Calculated properties

Task: estimate the HSE06 hybrid DFT result for the (10-10) facet of Sc₃IrRh₂Sn₃ (space group P-62m, no. 189) (19.2 Å thick layer).
Answer: theoretical bandgap 0.00 eV

Q: What does r2SCAN+D3(BJ)-ATM give for the (100) facet of UMoC₂ (space group Pnma, no. 62) (11.2 Å thick layer)?
A: The theoretical bandgap is 0.00 eV.

Task: estimate the HSE06 hybrid DFT result for the (100) facet of TiTaW₄ (space group Cmmm, no. 65) (4.5 Å thick layer).
Answer: theoretical bandgap 0.00 eV

Q: What does HSE06 hybrid DFT give for the (110) facet of Ti₂TaFe (space group P4/mmm, no. 123) (8.4 Å thick layer)?
A: The theoretical bandgap is 0.00 eV.

Q: What does HSE06 hybrid DFT give for Hg₃Te₂Se (space group Pm, no. 6)?
A: The theoretical bandgap is 0.00 eV.

Q: What does HSE06 hybrid DFT give for the (100) facet of NbPt₆Ni₂ (space group C2/m, no. 12) (22.0 Å thick layer)?
A: The theoretical bandgap is 0.00 eV.

Q: What does HISS give for TiCoNi₂Al₂ (space group Cmmm, no. 65)?
A: The theoretical bandgap is 0.00 eV.

Q: What does HSE06 hybrid DFT give for θ-Al₂Cu?
A: The theoretical bandgap is 0.00 eV.
When Al2Cu (I4/mcm) is measured, the band gap is 0 eV (Al2Cu type, a metal, no gap).